## Mg3TaON3 (R3m)
r2SCAN meta-GGA results
remark: without LO-TO splitting
top optical phonon: 648 cm⁻¹

## TlLaO3 (P63cm)
r2SCAN meta-GGA results
remark: without LO-TO splitting
top optical phonon: 577 cm⁻¹